DFT results

1. Cd2SeTe, 2D slab: rev-vdW-DF2 N(E) within ~0.2 eV of E_F 0.204 states/eV per atom
2. Mg5Zn2O7 (space group R-3m), +3% uniaxial strain along [11-20]: rigid-ion Morse (force field) E_strain 6.471 meV atom⁻¹, longitudinal stress in uniaxial tension (+) or compression (−) 7.195 GPa
3. BaCaZr2O6 (space group Pmm2, orthorhombic): PBE enthalpy of formation -3.26 eV atom⁻¹
4. Ru9Pt (space group P-6m2, hexagonal): optB88-vdW N(E) within ~0.2 eV of E_F 0.894 states/eV per atom
5. cubic perovskite potassium magnesium fluoride (space group Pm-3m, cubic): GW (G0W0 from PBE) calculated direct band gap 11.38 eV
6. RuNi (space group P4/mmm), +1.5% uniaxial strain along [100]: LDA cell volume per atom 11.7 Å³/atom
7. Pb2GaVO6 (space group P4/mmm): LAK (remark: doubtful: so small a gap may close between the k-points) calculated electronic band gap 0.02 eV
8. GaAlP2 (space group R3m, rhombohedral), same cell size and shape as GaAlAs2: PET-MAD-S 1.6+D3(BJ) (machine-learned potential) (remark: without LO-TO splitting) highest-frequency Γ mode without LO–TO splitting 384 1/cm
9. Mg2Cd2Se3Te (space group Cm), +2.4% biaxial strain in the (001) plane, other dimensions held: PBE average nearest-neighbor distance ⟨d_NN⟩ 2.689 Å, shortest center-to-vertex distance in the Mg coordination polyhedron 2.641 Å, d_max from Mg to its first coordination shell 2.858 Å
10. PdAg2Cu3Sn2 (space group Pm, monoclinic), ε_[100] = -2.4%, uniaxial: WC calculated electronic band gap 0.00 eV
11. CdTiAs2 (space group R3m): PBEsol (remark: doubtful) hole conductivity effective mass (directional harmonic mean) 0.753 m_0
12. LaAg3Si2 (space group P6/mmm, hexagonal): MACE-MPA-0 (machine-learned potential) compression modulus 83 GPa
13. InGaSe2, 2D slab, same cell size and shape as InGaS2: r2SCAN (remark: doubtful) valence band maximum below the vacuum level 5.86 eV
14. MgInAlO4 (space group R3m, rhombohedral), at p = 1.5 GPa: PBE relative change in volume ΔV/V_0 -0.939 %
15. Ir3Te5Se (space group Cm), -1.6% biaxial strain in the (010) plane: PBE cell length a 19.59 Å, b lattice parameter 4.063 Å, c 5.275 Å, volumetric mass density 10.23 g/cm3, average nearest-neighbor distance ⟨d_NN⟩ 2.603 Å, shortest center-to-vertex distance in the Ir coordination polyhedron 2.545 Å
16. Ni2InBi (space group P4mm, tetragonal), at p = 16 GPa: PBE calculated electronic band gap 0.00 eV